DFT results

r2SCAN+rVV10 predicts that tetragonal Rb2OsCl5F (I4mm) has a spacing between the uppermost valence band and the next one of like spin of 0.48 eV.

r2SCAN meta-GGA predicts that monoclinic Ba3CuTa2O9 (C2/m) has a spacing between the uppermost valence band and the next one of like spin of 0.48 eV.

r2SCAN meta-GGA gives rhombohedral Ca2PbNpO6 (R3) a spacing between the uppermost valence band and the next one of like spin of 0.05 eV.

r2SCAN+rVV10 gives monoclinic potassium hexaiodorhenate (P2_1/c) a spacing between the uppermost valence band and the next one of like spin of 0.06 eV.

r2SCAN+U+rVV10 gives tetragonal FeAuBr4 (P-42c) a spacing between the uppermost valence band and the next one of like spin of 0.02 eV.

r2SCAN meta-GGA predicts that monoclinic RbAmW2O8 (C2/c) has a spacing between the uppermost valence band and the next one of like spin of 0.04 eV.

r2SCAN+rVV10 gives triclinic C10H12CdCl2CuN4O7 (P-1) a spacing between the uppermost valence band and the next one of like spin of 0.01 eV and a depth of the opposite-spin valence-band top below the VBM of 0.17 eV.

r2SCAN meta-GGA predicts that monoclinic BaTc(PO4)2 (C2/m) has a spacing between the uppermost valence band and the next one of like spin of 0.20 eV.

r2SCAN+rVV10 gives rhombohedral Na4Sc3CrTe8 (R-3m) a spacing between the uppermost valence band and the next one of like spin of 0.00 eV.

r2SCAN meta-GGA gives monoclinic Ca3In2NpN6 (C2/m) a spacing between the uppermost valence band and the next one of like spin of 0.00 eV.

r2SCAN meta-GGA gives rhombohedral copper(III) oxide (R-3c) a spacing between the uppermost valence band and the next one of like spin of 0.00 eV.

r2SCAN meta-GGA predicts that orthorhombic Ca7RhN6 (Ibam) has a spacing between the uppermost valence band and the next one of like spin of 0.00 eV.